First-principles data

We ran rev-vdW-DF2//r2SCAN+rVV10 on the reaction Hf(NEtMe)4 → HfC12H32N4(H)* (in which the surface's O-H bond parts, with what it took from the surface in brackets; Hf(NEtMe)4 = tetrakis(ethylmethylamido)hafnium) at a full inhibitor layer of acetic acid (bound by AcOH + OH* → C2H3O2* + H2O; 6.7 per nm²), less one molecule per cell, on amorphous HfO2 with 6.7 OH per nm² (1.19 nm² cell) (remark: not checked against measurements; one patch of a glass that a learned potential made) and found that its apparent activation energy relative to the separated reactants is 0.27 eV, its shift of the transition-state energy by the inhibitor, inhibited less uninhibited surface, each at its best site is 1.50 eV and its energy change of reaction from isolated reactants to adsorbed products is -1.33 eV.
When the reaction O-H* + MoO2Cl2 → O-MoO2Cl* + HCl at a full inhibitor layer of 2,2,6,6-tetramethyl-3,5-heptanedione (enol) (bound by Hthd + OH* → C11H19O2* + H2O; 1.4 per nm²) on amorphous SiO2 surface bearing 4.1 OH groups per nm² (supercell area of 1.45 nm²) is calculated with r2SCAN+rVV10 (remark: not checked against measurements; one patch of a glass that a learned potential made; the reference layer relaxed to a lower form; the slab has a lower form), the apparent activation energy relative to the separated reactants is 0.18 eV, the energy barrier with respect to the adsorbed state is 0.80 eV, the energy change of reaction from isolated reactants to adsorbed products is -0.14 eV and the ΔE_rxn (separated reactants → separated products) is 0.22 eV.
We ran optB88-vdW//r2SCAN+rVV10 on the reaction N-[C2H6ClSi]* + Ru(EtCp)2 → N-Ru(EtCp)* + [C2H6ClSi]EtCp (Ru(EtCp)2 = bis(ethylcyclopentadienyl)ruthenium) at a full inhibitor layer of dichlorodimethylsilane (bound by SiMe2Cl2 + H* → SiC2H6Cl* + HCl; 2.6 per nm²) on NH2/NH-terminated amorphous Si3N4 (4.3 NH2/nm², 4.3 NH/nm²) (supercell area of 1.16 nm²) (remark: not checked against measurements; from a constrained structure, not a true saddle; its edge-sharing tetrahedra may be unusually reactive; one patch of a glass that a learned potential made; the slab has a lower form) and found that its apparent activation energy relative to the separated reactants is 5.15 eV and its energy barrier with respect to the adsorbed state is 6.24 eV.
We ran optB88-vdW//r2SCAN+rVV10 on the reaction MoO2(acac)2 → MoO(acac)2* + O* (MoO2(acac)2 = bis(acetylacetonato)dioxomolybdenum) on bare W(110) (1.48 nm² cell) (remark: r2SCAN+rVV10 missed its lab check on barriers; a higher saddle may lie on the way; other bonds change too; the saddle may be that of another motion) and found that its apparent activation energy relative to the separated reactants is -5.46 eV and its largest barrier from any local minimum along the path is 0.06 eV.
When the reaction Ru(cymene)(chd) → C16H21Ru* + H* (by C-H scission; Ru(cymene)(chd) = (1,3-cyclohexadiene)(p-cymene)ruthenium) on clean ruthenium (0001) surface (supercell area of 1.01 nm²) is calculated with optB88-vdW//r2SCAN+rVV10 (remark: r2SCAN+rVV10 missed its lab check on barriers; a higher saddle may lie on the way; crowded by its periodic images), the apparent activation energy relative to the separated reactants is -1.74 eV.
We ran optB88-vdW//r2SCAN+rVV10 on the reaction HfCp(NMe2)3 → C11H22HfN3* + H* (by C-H scission; HfCp(NMe2)3 = (cyclopentadienyl)tris(dimethylamido)hafnium) at a full inhibitor layer of CF3COOH (bound by CF3COOH → C2O2F3* + ½ H2; 6.1 per nm²) on bare Cu(111) (1.48 nm² cell) (remark: not checked against measurements; a higher saddle may lie on the way; a surface atom is drawn up, over an unknown barrier; an unconfirmed saddle; the inhibitors move aside, over an unknown barrier) and found that its apparent activation energy relative to the separated reactants is 1.24 eV and its shift of the transition-state energy by the inhibitor, inhibited less uninhibited surface, each at its best site is 1.77 eV.
We ran optB88-vdW//r2SCAN+rVV10 on the reaction O-[C2H5]* + MoO2Cl2 → O-MoO2Cl* + [C2H5]Cl at a full inhibitor layer of iodoethane (bound by EtI + H* → C2H5* + HI; 4.5 per nm²) on amorphous Al2O3 surface bearing 7.2 OH groups per nm² (supercell area of 1.11 nm²) (remark: not checked against measurements; from a constrained structure, not a true saddle; one patch of a glass that a learned potential made; the slab has a lower form) and found that its apparent activation energy relative to the separated reactants is 0.45 eV and its energy barrier with respect to the adsorbed state is 1.49 eV.
We ran rev-vdW-DF2//r2SCAN+rVV10 on the reaction Mo(C6H6)2 → C12H11Mo* + H* (by C-H scission, on the surface's metal atoms) at a full inhibitor layer of acetylacetone (enol) (bound by Hacac → C5H7O2* + ½ H2; 3.4 per nm²) on bare (100) face of TiN (supercell area of 1.78 nm²) (remark: not checked against measurements; a structure isn't fully relaxed; from a constrained structure, not a true saddle) and found that its apparent activation energy relative to the separated reactants is 4.89 eV and its shift of the transition-state energy by the inhibitor, inhibited less uninhibited surface, each at its best site is 4.42 eV.